DFT results

Task: estimate the the study of adsorption in the RPA (on RPBE's orbitals and structures) result for a (0001) slab of V4Pt2C3 in #164 (sites: 2).
Answer: energy of CO on one atom less that at its best other site, in the RPA -0.33 eV

Q: What does optB86b-vdW give for Ga3Si4S3 in P-3m1?
A: The volume is 21.5 Å³ per atom.

Task: estimate the r²SCAN result for Sc8Zr7N6 in #166.
Answer: formation energy -1.23 eV per atom

Q: What does r²SCAN give for a (100) slab of NaHfPd6 in #123?
A: The work function is 3.39 eV.

Q: What does r²SCAN give for CaYAlO4 in #63?
A: The shear modulus is 115 GPa and the Young's modulus is 285 GPa.

Task: estimate the r²SCAN result for NbRh4Ge in P4/mmm.
Answer: net magnetic moment 0.00 μB per atom

Q: What does GGA-PBEsol give for Ga2SiTe in P-4m2?
A: The density is 4.81 g/cm³ and the energy above competing phases is 53 meV/atom.

Task: estimate the r2SCAN+U result for NiTi11O24 in #12.
Answer: density 4.34 g/cm³ and energy above competing phases 40 meV/atom